DFT results

We ran PBE0-D3(BJ)//ωB97X-D3(BJ) on the gas-phase dissociative electron attachment e⁻ + GaMe(NH3) → Ga(NH3) + CH3⁻ (remark: not checked against measurements) and found that its E_th (thermochemical, 0 K) is 2.61 eV.
We ran r2SCAN+rVV10//rev-vdW-DF2 on SiCl3I adsorbed on Si-terminated C49-TiSi2(021) (axes a < c < b) (remark: the same calculation in rev-vdW-DF2 missed its lab check) and found that its chemisorption or physisorption energy (negative if bound) is -0.44 eV and its formation energy w.r.t. HCl(g) + SiH₄(g) + HI(g) + H₂(g) is -3.58 eV.